First-principles data

r²SCAN predicts that polar orthorhombic (Pca21) HfO₂ with Er on 6.25% of the cation sites and compensating vacancies on 1.56% of the O sites ((001) film at 0% biaxial strain, one quasi-random Hf30Er2O63 cell, uniform polarization reversal through the tetragonal structure) (remark: not checked against measurements; the tetragonal structure is no minimum here, so the path may pass by others) has a ferroelectric switching barrier of 70.9 meV per formula unit, a relative energy of the reversed state (initial state = 0, dopants not redistributed) of 15.7 meV per formula unit and a half of the polarisation reversal 2P_s along the c-axis of 47.6 μC/cm2.
r²SCAN predicts that the recoil ejection of S from the surface of initially bare Cu(110), then modified (added S: 2.8 per nm²) (kick along the outward normal to the S atom, which has 5 S-Cu bonds to the surface and is outermost, 0.72 nm² cell at 0 K) (remark: this method missed its lab check on differences between elements' cohesive energies) has an energy cost of removing a neutral sulfur atom with all atomic positions fixed of 5.19 eV.